wolframite-type NiMoO4, +2.4% uniaxial strain along [100] by HSEsol (remark: not the ground state) → lowest zone-centre optic mode frequency (negative when imaginary) 110.6 1/cm
Rb3LaBr6 (space group R-3) by HSE06+BSE (remark: doubtful) → ground-state direct-exciton binding energy 1.988 eV, energy of the first bright exciton 3.817 eV, index of refraction at 589 nm (excitons included) 1.798
Al2Ga2SbAs3 (space group Pmm2) by DFT (PBEsol) → computed energy gap 0.5 eV
Hg4AsP7 (space group P1) by DFT (r2SCAN) → mean bond length at the As site for 2-fold coordination 2.306 angstrom
HfIr2Ga (space group I4/mmm) by DFT (r2SCAN) → DOS within ~0.2 eV of EF 0.205 states/eV per atom, avg. Fermi velocity vF 9.349 10⁵ m/s
rock-salt ZrC (space group Fm-3m), -1.5% biaxial strain in the (110) plane by PET-OMAD-S (machine-learned potential) → lowest zone-centre optic mode frequency (negative when imaginary) 410.7 1/cm
Sr2K2NiO2Te2 (space group I4/mmm) by DFT (r2SCAN) (remark: not the ground state) → largest atomic spin magnetic moment 1.656 μB
In6P3Sb2As (space group C2/m) by PET-OMat-S (machine-learned potential) → atomic volume 24 Å³ per atom
Hf4W (space group I4/m) by HSE12s → DOS within ~0.2 eV of EF 0.968 states/eV per atom
HgSb2Se2Cl2 (space group C2/m), +0.8% biaxial strain in the (001) plane by GW (G₀W₀@PBE) → computed lowest direct bandgap 1.728 eV
KRbLaYTe4 (space group P2/m), +1.6% biaxial strain in the (001) plane, other dimensions held by r²SCAN+SOC → computed lowest direct bandgap 1.696 eV
Y2PdGa (space group P4/mmm) by MACE-MPA-0 (machine-learned potential) → atomic volume 23 Å³ per atom